{"compound": "Al4GaIn3N8", "space_group": "P-4", "system": "neutral Ga on the In site (Ga_In) (site 2 of 2), 32-atom host supercell, chemical potentials taken from the elemental phases", "method": "rev-vdW-DF2", "remark": "doubtful: it includes the strain energy of another functional's geometry", "defect formation energy [eV]": -1.1}
{"compound": "Mo2SSe3", "space_group": "P3m1", "system": "neutral S vacancy, 24-atom cell, from the pure elements", "method": "PET-OMat-S+D3(BJ) (machine-learned potential)", "defect formation energy [eV]": 3.7}
{"compound": "PdRuLaSi2", "space_group": "I-4m2", "system": "(100) surface plane, thickness t = 10.3 Å", "method": "r²SCAN+SOC", "density of states within about 0.2 eV of the Fermi level [states/eV per atom]": 0.469}
{"compound": "BiSc6Se3", "space_group": "P21/m", "system": "(100) surface plane, thickness t = 10.0 Å", "method": "rMS-RPBEl", "density of states within about 0.2 eV of the Fermi level [states/eV per atom]": 0.748}
{"compound": "SnSiGe2", "space_group": "R3m", "system": "Sc substituting for Sn (site 2 of 2), 1 in 8", "method": "DFT (PBEsol)", "lattice constant a [Å]": 4.060, "lattice constant c [Å]": 41.52, "mean distance from the doped site to its 4 nearest neighbours [Å]": 2.632, "change in volume per atom [%]": -0.586}
{"compound": "ZrYGe", "space_group": "I4/mmm", "system": "(001) surface plane, thickness t = 7.9 Å", "method": "DFT (PBEsol)", "density of states within about 0.2 eV of the Fermi level [states/eV per atom]": 0.983}
{"compound": "Ca2RuSi2", "space_group": "C2/m", "method": "DFT (PBEsol)", "bulk modulus [GPa]": 69}
{"compound": "PdPtRuTa", "space_group": "Pmmm", "system": "neutral Ru on the Ta site (Ru_Ta), 32-atom host supercell, chemical potentials taken from the elemental phases", "method": "DFT (PBEsol)", "defect formation energy [eV]": 3.5}
{"compound": "tungsten ditelluride", "space_group": "Pnma", "lab value": "WTe2 (Pmn21): formation enthalpy = -38 kJ/mol (single crystal, 298.15 K, fluorine combustion calorimetry)", "method": "PET-MAD-S 1.6 (machine-learned potential)", "remark": "doubtful: it includes the strain energy of another functional's geometry", "energy of formation [eV per atom]": -0.1}
{"compound": "Cr3N", "space_group": "P312", "system": "neutral Cr vacancy (V_Cr), supercell of 24 atoms", "method": "DFT (r2SCAN)", "density of states within about 0.4 eV of the Fermi level [states/eV per atom]": 0.921}
{"compound": "Cs2LiSb", "space_group": "Cmcm", "method": "DFT (PBEsol)", "volume [Å³ per atom]": 42}
{"compound": "Ti4MgN5", "space_group": "Immm", "system": "(010) surface plane, thickness t = 6.3 Å", "method": "EV93", "density of states within about 0.2 eV of the Fermi level [states/eV per atom]": 0.302}
{"compound": "AlRu4Ti3", "space_group": "Fmmm", "method": "DFT (PBEsol)", "calculated band gap [eV]": 0.0}
{"compound": "Li4Rb2Br5Cl", "space_group": "C2", "method": "MS1", "remark": "doubtful: it includes the strain energy of another functional's geometry", "energy of formation [eV per atom]": -1.8}
{"compound": "Sn3InAg", "space_group": "C2/m", "system": "(110) surface plane, thickness t = 12.7 Å", "method": "OFR2", "remark": "doubtful: it includes the strain energy of another functional's geometry", "surface energy [J/m²]": 0.5}
{"compound": "VUC2", "space_group": "Pnma", "system": "(100) surface plane, thickness t = 8.3 Å", "method": "DFT (PBEsol)", "density of states within about 0.2 eV of the Fermi level [states/eV per atom]": 1.102, "spin polarisation near the Fermi level [%]": 20.49}
{"compound": "KHSe3", "space_group": "P-1", "system": "(001) surface, 12.6 Å film", "method": "hybrid DFT (HSE06)", "calculated band gap [eV]": 1.8}
{"compound": "Al6BAs7", "space_group": "R3m", "system": "neutral B vacancy (V_B), 56-atom host supercell, chemical potentials taken from the elemental phases", "method": "DFT (PBEsol)", "remark": "doubtful: the cell isn't fully relaxed", "defect formation energy [eV]": 0.2}
{"compound": "Y3LaO6", "space_group": "R3", "system": "Sr substitutional on La (Sr_La), 1 out of 4", "method": "hybrid DFT (HSE06)", "remark": "doubtful: it includes the strain energy of another functional's geometry", "substitution energy [eV]": 4.8}
{"compound": "ZnHf2C", "space_group": "R-3m", "system": "(11-20) surface plane, thickness t = 9.7 Å", "method": "SG4", "density of states within about 0.2 eV of the Fermi level [states/eV per atom]": 0.659}
{"compound": "AlTiTaO6", "space_group": "P42nm", "system": "(100) surface, 6.9 Å film", "method": "hybrid DFT (HSE06)", "electron affinity [eV]": 4.8}
{"compound": "NbAuAl2", "space_group": "P4/mmm", "system": "neutral Al-on-Nb antisite, 32-atom cell", "method": "DFT (LDA)", "density of states within about 0.4 eV of the Fermi level [states/eV per atom]": 0.435}
{"compound": "AlB2AsPSb", "space_group": "Cm", "method": "DFT (r2SCAN)", "longitudinal speed of sound in a polycrystal [km/s]": 6.824, "transverse speed of sound in a polycrystal [km/s]": 4.173, "elastic Debye temperature [K]": 528.1}
{"compound": "Ge2N2O", "space_group": "Cm", "method": "HISS", "calculated widest gap near the Fermi level [eV]": 5.663, "calculated gap between filled and empty levels [eV]": 5.663}
{"compound": "Y2Cu3InGa4", "space_group": "P-4m2", "method": "DFT (PBEsol)", "density of states within about 0.4 eV of the Fermi level [states/eV per atom]": 0.366}
{"compound": "GaRh7", "space_group": "Fm-3m", "system": "In substitutional on Ga (In_Ga), 1 out of 4", "method": "r²SCAN+SOC", "density of states within about 0.4 eV of the Fermi level [states/eV per atom]": 0.998}
{"compound": "W3VS6Se2", "space_group": "Imm2", "system": "As substituting for S (next to 3 W), 1 in 12", "method": "DFT (LDA)", "remark": "doubtful: it includes the strain energy of another functional's geometry", "substitution energy [eV]": 2.5}
{"compound": "Hg5CdTe6", "space_group": "P31m", "method": "PET-OMAD-S (machine-learned potential)", "shear modulus (Hill average) [GPa]": 10.64, "Young's modulus (Hill average) [GPa]": 29.22, "highest zone-centre vibration of the computed cell [cm⁻¹]": 146.3, "energy of mixing from HgTe and CdTe in the P63mc structure [meV/atom]": 1.888, "Poisson's ratio (Hill average)": 0.373, "longitudinal speed of sound in a polycrystal [km/s]": 2.642}
{"compound": "CoNa4O4", "space_group": "P-1", "system": "N substitutional on O (N_O) (site 4 of 4), 1 out of 16", "method": "DFT (r2SCAN)", "remark": "not the ground state; doubtful: two programs disagree under PBEsol", "substitution energy [eV]": 4.3}
{"compound": "GeSbTe3", "system": "Pb substitutional on Sb (Pb_Sb) in a sheet, 1 out of 8", "method": "DFT (r2SCAN)", "substitution energy [eV]": -0.1}
{"compound": "SnFeMnTa", "space_group": "F-43m", "system": "(110) surface plane, thickness t = 12.9 Å", "method": "r²SCAN+rVV10", "net moment [μB per atom]": 1.2}
{"compound": "Ag2MgCa3", "space_group": "P4/mmm", "method": "PET-MAD-S 1.6 (machine-learned potential)", "energy of formation [eV per atom]": -0.2}